BSiPN4 (R3, no. 146) / PET-MAD-S 1.6+D3(BJ) (machine-learned potential) / volume per atom 11.7 Å³ per atom
InGa3N4 (P-43m), +2% uniaxial strain along [110] / DFT-r2SCAN / strain energy per atom 3.694 meV/atom / uniaxial tensile stress (negative in compression) 4.792 GPa
YZr2N3 (P-3m1) / DFT (LDA) / volume per atom 12.3 Å³ per atom
Nb10SnPb (C2/m, no. 12), uniaxially strained by -1.5% along [100] / BEEF-vdW / DOS within ~0.4 eV of EF 0.873 states/eV per atom / strain energy per atom 1.895 meV/atom / uniaxial tensile stress (negative in compression) -2.038 GPa